Calculated properties

## additional sodium atom in the amorphous Ti37Al27C36 matrix, initial guess: largest voids, structure relaxed, mean across sites
PBEsol on r2SCAN geometries results
remark: the same calculation in r2SCAN missed its lab check; a learned potential made the glass; the glass settled further at some sites; other atoms move most in some hops; single hops understate the barrier to diffusion
minimum single-hop barrier: 1.02 eV
saddle-point energy of the lowest-barrier hop relative to bulk Na: 2.86 eV

## 4H-silicon carbide [P6_3mc, no. 186], boron–fluorine defect pair (B(Si)–F(i)), 4H structure, charge state 0, at the silicon site coordinated by 4 carbon atoms at 1.89 to 1.90 Å
r²SCAN results
remark: such values missed their lab check
Si 2p E_B(defective) − E_B(pristine) in the initial-state picture for an atom 3.0 Å from the defect centre: 0.07 eV
initial-state Si 2p BE shift vs. the perfect crystal (avg. of 2 atoms, 3.1 Å from defect center): -0.01 eV
silicon 2p initial-state core-level shift (CLS) in binding energy with respect to the pristine crystal, for the one atom with the lower value among 2 inequivalent types 3.3 Å from the center of the defect: -0.36 eV
initial-state Si 2p core-level shift (CLS, binding-energy scale) from pristine bulk for one atom in the shell 3.3 Å from the defect center, higher in value of the shell's 2 site classes: -0.20 eV
C 1s E_B(defective) − E_B(pristine) in the initial-state picture for an atom 3.3 Å from the defect centre: 0.17 eV
initial-state C 1s BE shift vs. the perfect crystal (avg. of 2 atoms, 3.4 Å from defect center): 0.17 eV

## InGaZnO4 in the amorphous state, O atom (bonded to 2 In and 2 Ga; 3.37 Å from the defect) at an O vacancy (charge +2; the missing O was bonded to 2 In, 1 Ga and 1 Zn; nearest metals In at 2.3 Å, Zn at 2.4 Å, In at 2.5 Å, Ga at 2.8 Å and Zn at 3.3 Å)
r²SCAN results
remark: not checked against measurements; a learned potential made the glass; without the cell's charged background, about 0.2 eV higher per unit of positive charge; with the core hole its sign may differ
initial-state O 1s core-level shift (CLS) from the mean O binding energy in the defect-free film: 0.17 eV
initial-state ΔBE(O 1s) vs. the same atom without the defect: -0.40 eV

## CuAl2 (copper dialuminide) [I4/mcm, no. 140]
r²SCAN results
bulk N(E_F): 0.309 states/(eV atom)

## clean Mo(110), reaction [C5H7O2]* + Ru(tmm)(CO)3 → [C5H7O2]Ru(tmm)(CO)2* + CO (Ru(tmm)(CO)3 = tricarbonyl(trimethylenemethane)ruthenium) at a full inhibitor layer of acetylacetone (enol) (bound by Hacac → C5H7O2* + ½ H2; 3.3 per nm²), less one molecule per cell,, cell footprint 1.54 nm²
rev-vdW-DF2//r2SCAN+rVV10 results
remark: not checked against measurements
reaction energy from the separated reactants to the adsorbed products: -0.08 eV
reaction energy including product desorption, relative to the separated reactants: 0.04 eV

## isolated In atom on suspended single-layer h-BN containing a V_B, strained 2% biaxially in tension
HSE06+rVV10 on r2SCAN+rVV10 geometries results
remark: the same calculation in r2SCAN+rVV10 missed its lab check
−ΔE_ads at the most stable site, relative to the free atom: 6.35 eV
transition-state energy relative to the isolated atom, for passage through the sheet: -5.72 eV

## Hf0.5Zr0.5O2:Y (12.5 cat%) in the monoclinic P21/c phase with compensating V_O on 3.12% of sites, zero stress, one Hf14Zr14Y4O62 special quasirandom structure (SQS)
r²SCAN results
tr(ε^S)/3 (static, relative): 18.5
lowest principal static dielectric constant at constant strain: 16.0
ε_2^S (static, ε_1^S ≤ ε_2^S ≤ ε_3^S, principal values): 19.0
maximum principal value of the clamped static dielectric tensor (constant strain): 20.6

## bare TiN(100) surface, reaction Mo(PhEt)2 → C16H19Mo* + H* (by C-H scission, on the surface's metal atoms; Mo(PhEt)2 = bis(ethylbenzene)molybdenum) at a full inhibitor layer of trimethoxy(propyl)silane (bound by Si(nPr)(OMe)3 → SiC5H13O2* + CH3O*; 1.7 per nm²), cell footprint 1.78 nm²
r2SCAN+rVV10 results
remark: not checked against measurements
reaction energy from the separated reactants to the adsorbed products: 0.62 eV

## CCHCHCHCC* → CHCHCHC* + C2* on Al-terminated Al3Ti(110)
optB88-vdW//rev-vdW-DF2 results
remark: the same calculation in rev-vdW-DF2 missed its lab check; the barrier may be too low, as DFT didn't follow the whole path
forward barrier E_a,fwd, referenced to the adsorbed reactant: 0.95 eV

## amorphous 2:1:1 indium-gallium-zinc oxide, Ga atom (bonded to 4 O; 2.93 Å from the defect) at interstitial H (charge -1; as H on metal; nearest metals Ga at 1.6 Å, In at 2.1 Å, Ga at 2.9 Å, Ga at 3.3 Å and Ga at 3.7 Å)
r²SCAN results
remark: not checked against measurements; a learned potential made the glass; usually not the lowest form at this charge; includes a lasting rearrangement of the glass; without the cell's charged background, about 0.2 eV higher per unit of positive charge; with the core hole its sign may differ
initial-state Ga 1s core-level shift (CLS) from the mean Ga binding energy in the defect-free film: 0.23 eV
initial-state ΔBE(Ga 1s) vs. the same atom without the defect: 0.02 eV

## HCl on the unhydroxylated, clean rutile GeO2(110) slab, coverage 0.93 per nm², reacted: split into Cl (on Ge) and H (on O), 1 Cl-H bond opened
ωB97M-V//r2SCAN+rVV10 results
remark: not checked against measurements; depends on the slab's thickness
energy of reactive adsorption from the gas phase, negative for exothermic adsorption: -1.86 eV

## gaseous RuS2, name: ruthenium disulfide
B2GP-PLYP-D3(BJ)//ωB97X-D3(BJ) results
remark: a ground state's spin is unsure
ΔE_elec (quintet − triplet): 0.20 eV

## HF adsorbed on the clean W(110) surface, molecular adsorption, coverage 0.88 nm⁻²
rev-vdW-DF2 results
remark: the same calculation in r2SCAN+rVV10 missed its lab check; at best metastable, as a reacted form is lower in r2SCAN+rVV10
adsorbate binding energy E_b (more negative = stronger binding): -0.31 eV

## the aqueous cleavage of the Si-C bond of Si(CH3)3-CH3 (a cluster model of a low-k organosilicate) by F⁻, 3 further explicit waters, etchant at 1 mol/L, direct path with no adduct
LC-ωPBE-D3(BJ)/SMD//B3LYP-D4 results
remark: this method missed its lab check
reactant-complex free energy at 25 °C, referenced to the free reactants: 30.0 kJ/mol
Gibbs energy of the transition state relative to the separated reactants (Si-F forms, Si-C breaks and 2 H transfers, 25 °C): 214.1 kJ/mol
Gibbs free energy change from the separated reactants to the product complex at 25 °C: 4.8 kJ/mol

## amorphous 1:1:2 indium-gallium-zinc oxide, Zn atom (bonded to 4 O; 3.39 Å from the defect) at interstitial H (charge -1; as H on metal; nearest metals Zn at 1.7 Å, In at 2.0 Å, Zn at 2.5 Å, Ga at 3.1 Å and Zn at 3.1 Å)
HSE06 on r2SCAN geometries results
remark: such values missed their lab check; a learned potential made the glass; usually not the lowest form at this charge
⁶⁷Zn NQCC (C_Q): 30.3 MHz

## O adatoms on the Si-terminated (011) surface of IrSi (axes b < a < c), 1.57 nm² of surface per periodic cell
optB88-vdW//rev-vdW-DF2 results
remark: not checked against measurements
E_f per adsorbate at 0.6 nm⁻² (average, referenced to O2(g)): -2.31 eV

## heavily doped Si (Fd-3m) with Ga substituting for 0.781% of the host atoms (3.9×10²⁰ cm⁻³), periodic neutral impurities, r2SCAN lattice of the undoped host, spin-orbit coupling neglected
TASK on r2SCAN geometries results
remark: the same calculation in HSE06 missed its lab check
calculated host band gap change from the same number of free holes alone (jellium countercharge, no dopant atoms): 0.009 eV
m*_h,opt of the undoped host at matched carrier density with jellium compensation: 0.314 m₀
unscreened free-carrier plasma energy of the dopant-free host under p-type jellium doping to the same carrier concentration: 1.30 eV

## clean 2×1-reconstructed Si(001) surface, band of the antisymmetric deformation of GeH3 bonded to Si (2 modes per cell) at the reacting site after the step GeH4(g) → GeH3* + H* (at the two atoms of one dimer (bare Si and bare Si)), cell covering 2.4 square nanometres
GGA-PBEsol results
remark: not checked against measurements; the product may have lower forms; rough, from few k-points
absolute IR intensity A per cell (E ∥ surface, both directions summed): 80 km/mol

## rutile titanium dioxide [P4_2/mnm, no. 136], copper substitutional on titanium (Cu(Ti)), charge +2, spin 5/2, about C1 symmetry, nucleus: Cu with 6 O at 1.95 to 1.97 Å, part of the defect and with the most spin
r2SCAN on HSE06 geometries results
remark: not checked against measurements; a lower, rearranged state exists
copper-63 quadrupolar coupling constant: 7.85 MHz

## the gas-phase ion-pair formation e⁻ + WO2(NMe2)2 → WO(NMe2)2⁺ + O⁻ + e⁻
B2GP-PLYP-D3(BJ)//ωB97X-D3(BJ) results
remark: not checked against measurements
minimum energy thermochemically required for the reaction at 0 K: 12.20 eV

## CoCl2/SiHCl3/H2 thermal ALD of CoSi (dosed in that order) on Co/Si-terminated CoSi(100), doses: 10 Pa for 2 s then 100 Pa for 10 s then 100 Pa for 10 s, with 5 s purges
a mean-field microkinetic model on rev-vdW-DF2 (worse than guessing on published processes) results
remark: this model missed its lab check; growth from the precursor alone may be false; some by-products' volatility is assumed; no growth of CoSi; that may be false, as this functional puts deposition too far uphill; growth may be false, as a reactant would probably just condense
net Co loading per cycle at T = 100 °C: 0.00 atoms/nm²
net Si loading per cycle at T = 100 °C: 0.00 atoms/nm²

## ferroelectric lithium tantalate [R3c, no. 161], tungsten substitutional on lithium (W(Li))
DD-RSH-CAM results
remark: spin-orbit coupling matters here, and is left out; less sure for a partly filled d or f shell; an unsure finite-size correction
(4+/5+) charge transition level above the VBM: 3.78 eV
(4+/5+) charge transition level below the CBM: 2.84 eV

## isolated Si⁰–Nb⁰ atom pair, lowest-lying state found, measured from the free-atom dissociation limit
scalar-relativistic ωB97M-V results
remark: not checked against measurements
interatomic potential energy U(r) at r = 0.2 Å: 10558.3 eV
interatomic potential energy U(r) at r = 0.25 Å: 6474.4 eV
interatomic potential energy U(r) at r = 0.3 Å: 4222.6 eV
interatomic potential energy U(r) at r = 0.35 Å: 2913.5 eV
interatomic potential energy U(r) at r = 0.4 Å: 2100.3 eV
interatomic potential energy U(r) at r = 0.45 Å: 1535.2 eV

## gas-phase reaction CH3CH(CH3)NH2 → CH3CHCH3 + NH2
ωB97M(2)//PBE0-D3(BJ) results
remark: not checked against measurements
ΔH_298K of reaction: 364.6 kJ/mol

## amorphous indium gallium oxide with an atomic In:Ga ratio of 1:1, O atom (bonded to 3 In and 1 Ga; 3.95 Å from the defect) at interstitial H (charge -1; as H on metal; nearest metals Ga at 1.7 Å, In at 2.0 Å, Ga at 3.3 Å, In at 3.3 Å and In at 3.4 Å)
HSE06 on r2SCAN geometries results
remark: such values missed their lab check; a learned potential made the glass; usually not the lowest form at this charge
C_Q (e²qQ/h) of ¹⁷O: -3.33 MHz

## gas-phase formation of AlClF2 and SiH2ClF from AlF3 and SiH2Cl2 via ligand exchange
PW6B95-D3(BJ)//ωB97X-D3(BJ) results
remark: not checked against measurements; the saddle lies below the separated products
ΔH‡ (298 K, singlet path, vs. separated reactants): -22.8 kJ/mol

## AlMe2Cl adsorbed on bare cubic TaN(100), distorted, molecular adsorption, coverage 0.65 nm⁻²
RPA@PBEsol//r2SCAN+rVV10 results
remark: not checked against measurements; the program warned about an electronic state; the thin slab distorts; counts from the monomer, though the vapour can be largely dimers; the surface is metastable, as it has a lower form
adsorbate binding energy E_b (more negative = stronger binding): -2.41 eV

## Ru(CH2CHCHCH)_ads → Ru_ads + CH2CHCHCH_ads on ruthenium (10-15)
rev-vdW-DF2 results
remark: this method puts whole depositions too far uphill
energy change of the surface reaction, each species adsorbed on its own: 0.41 eV

## clean Cu(110) surface after uptake of 5.6 Br atoms/nm², removal of one surface atom as Cu(g), simulation cell with a 0.72 nm² cross-section parallel to the surface
rev-vdW-DF2//r2SCAN+rVV10 results
remark: not checked against measurements; an upper bound
minimum removal energy over the sites sampled, any ligands coming from the surface: 4.01 eV

## H-covered Ge(001)-2×1, reaction SiCl2(g) + H* → SiHCl2* (insertion in a surface bond) at a surface Ge atom, 2.56 nm² cell
r2SCAN+rVV10 results
transition-state interatomic distance of the Si–Ge bond made in the reaction: 2.43 Å
transition-state interatomic distance of the Si–H bond made in the reaction: 1.64 Å
d(Ge–H) at the TS (bond cleaved): 1.99 Å
minimum possible magnitude of the imaginary frequency at the saddle point: 413 cm^-1

## amorphous Al2O3 with 7.2 OH per nm², reaction O-H* + Hf(NMe2)4 → O-Hf(NMe2)3* + HNMe2 (Hf(NMe2)4 = tetrakis(dimethylamido)hafnium) at a full inhibitor layer of acetylacetone (enol) (bound by Hacac + OH* → C5H7O2* + H2O; 3.6 per nm²), less one molecule per cell,, 1.11 nm² cell
ωB97M-V//r2SCAN+rVV10 results
remark: not checked against measurements; an unconfirmed saddle; one patch of a glass that a learned potential made; the slab has a lower form
transition-state energy relative to the separated reactants: 0.22 eV
E_a from the adsorbed state: 1.19 eV

## the reaction SiH3I* → SiH3* + I* on Si-terminated C54-TiSi2(111)
RPBE//rev-vdW-DF2 results
remark: a pose with a barely broken bond is lower; it probably has a faster way to split; the reactant is unbound in this method, so this means little
forward barrier E_a,fwd, referenced to the adsorbed reactant: 0.42 eV